Computed values

Pb₄Te₃Se (Pm3̄m, cubic) was studied in PBEsol (remark: doubtful: the cell and its end members may not have kept one structure), where its mixing energy relative to PbSe and PbTe in the Fm3̄m structure equals 23.02 meV per atom.